formula & symmetry & theory & remark & top optical phonon [cm⁻¹] \\
\hline
C3H3ClN2O3 & P2_1/m, monoclinic & rVV10 & without LO-TO splitting & 3115 \\